When KLi6BiO6 (space group R-3m) (+1.5% uniaxial strain along [1-100]) is calculated with GGA-PBEsol, the computed band gap is 1.5 eV.

When NbSiC2 (space group P3m1) is calculated with r²SCAN (remark: doubtful: it includes the strain energy of another functional's geometry), the energy of formation is -0.1 eV per atom.

When ZnO is calculated with LDA, the computed band gap is 0.8 eV. As measured, ZnO (P63mc) has a band gap of 3.2 eV (bulk).

When GaAl2Sb3 (space group P3m1) is calculated with PBEsol+D3, the computed band gap is 0.6 eV.